crystal; symmetry; case; theory; remark; result; lab value
yttrium zirconium nitride (YZr2N3); I4/mmm, tetragonal; -; r2SCAN; -; calculated band gap 0.00 eV; -
LaY2In; I-4m2; neutral La vacancy, 36-atom cell, from the pure elements; LDA; doubtful: it includes the strain energy of another functional's geometry; defect formation enthalpy ΔHf 1.98 eV; -
Ni4Sr2GeSi; P-3m1, trigonal; point defect Si_Ni× (next to 3 Ge and 3 Ni), relative to the pure elements, supercell of 32 atoms; MACE-MPA-0 (machine-learned potential); -; defect formation enthalpy ΔHf 0.02 eV; -
manganese boride (MnB4); Pnnm, orthorhombic; (010) slab, slab thickness = 8.0 Å; r2SCAN; doubtful; work function Φ 5.79 eV; -
Ca3Pd2Ga3Ge; P31m; neutral Ge-on-Ga antisite, 27-atom cell; r2SCAN; -; density of states within about 0.4 eV of the Fermi energy 0.362 states/eV per atom; -
Ti5Ru6Zn intermetallic; Immm, orthorhombic; -; r2SCAN; -; density of states within about 0.4 eV of the Fermi energy 0.489 states/eV per atom; -
titanium platinum gallium antimonide (Ti2Pt2GaSb); I-42d, tetragonal; -; PET-OMat-S+D3(BJ) (machine-learned potential); -; bulk elastic modulus 148 GPa; -
TiNbWAl intermetallic; P4mm, tetragonal; (110) slab, slab thickness = 4.6 Å; PET-OMat-S (machine-learned potential); -; specific surface energy 2.12 J/m2; -
calcium platinum phosphide (CaPt4P2); P42/mnm, tetragonal; point defect Ca_Pt×, relative to the pure elements, supercell of 28 atoms; PET-OMAD-S (machine-learned potential); -; defect formation enthalpy ΔHf -0.40 eV; -
4H-CdBr2; -; -; GW (G₀W₀@r²SCAN); -; calculated band gap 4.75 eV; CdBr2 (R-3m): band gap = 4.47 eV
Mg3Pd4Al2; P-3m1; (0001) surface, 8.4 Å film; rev-vdW-DF2; doubtful: it includes the strain energy of another functional's geometry; specific surface energy 0.89 J/m2; -
AuSrSbTe3; P21/m, monoclinic; -; PBEsol; -; Debye temperature from elastic constants 164.8 K; -